wurtzite gallium nitride, P<sub>N</sub>–Mg<sub>Ga</sub>, charge 0, spin 1/2, about C3v symmetry, nucleus: P with 3 Ga at 2.23 Å and 1 Mg at 2.49 Å, part of the defect and with the most spin by HSE06 (remark: the isotropic part lacks core polarization) => ³¹P principal hyperfine coupling constant (smallest in magnitude) -59.8 MHz, intermediate-magnitude principal value of the ³¹P hyperfine tensor -59.8 MHz, ³¹P HFC A<sub>zz</sub> (principal value of largest magnitude) 588 MHz
zinc-blende indium phosphide, V<sub>P</sub>–S<sub>P</sub>, charge +1, spin 1/2, about C1 symmetry, nucleus: P with 4 In at 2.55 to 2.57 Å, 2.57 Å from the atom with the most spin by HSE06 (remark: this charge is never the stable one; the isotropic part lacks core polarization) => ³¹P principal hyperfine coupling constant (smallest in magnitude) 96.7 MHz, intermediate-magnitude principal value of the ³¹P hyperfine tensor 98.3 MHz, ³¹P HFC A<sub>zz</sub> (principal value of largest magnitude) 151 MHz
zircon (ZrSiO<sub>4</sub>), P<sub>Si</sub>–F<sub>O</sub>, charge -1, spin 1/2, about C1 symmetry, nucleus: P with 3 O at 1.62 to 1.65 Å, part of the defect, 3.06 Å from the atom with the most spin by HSE06 (remark: this charge is never the stable one; the isotropic part lacks core polarization) => ³¹P principal hyperfine coupling constant (smallest in magnitude) 245 MHz, intermediate-magnitude principal value of the ³¹P hyperfine tensor 262 MHz, ³¹P HFC A<sub>zz</sub> (principal value of largest magnitude) 287 MHz
zinc-blende GaP (F-43m), Mg on Ga's site next to O on P's site, charge -1, spin 1/2, about Cs symmetry, nucleus: P with 4 Ga at 2.35 to 2.36 Å, 5.95 Å from the atom with the most spin, mean of 2 alike by HSE06 (remark: the isotropic part lacks core polarization) => ³¹P principal hyperfine coupling constant (smallest in magnitude) 57.7 MHz, intermediate-magnitude principal value of the ³¹P hyperfine tensor 59.0 MHz, ³¹P HFC A<sub>zz</sub> (principal value of largest magnitude) 75.2 MHz